Computed values

Task: estimate the PBEsol ΔSCF on r2SCAN+rVV10 geometries result for a Si atom (in a molecule with no bond to the surface; bonded to 4 O) of intact adsorbed Si(OEt)4 on amorphous SiO2 bearing 4.1 OH groups per square nanometer (at a coverage of 0.69/nm²) (remark: not checked against measurements; one small patch, and a learned potential made the glass; the surface is metastable, as it has a lower form).
Answer: core-level Si 2p3/2 binding-energy shift (relative to Si bonded to 4 O in gaseous Si(OEt)4) 0.45 eV